Computed values

According to TM, HfTa2Rh3Zn6 [Cmm2] (remark: doubtful: it includes the strain energy of another functional's geometry) has an energy of mixing from TaRhZn2 and HfRhZn2 in the P4mm structure of 5.558 meV/atom.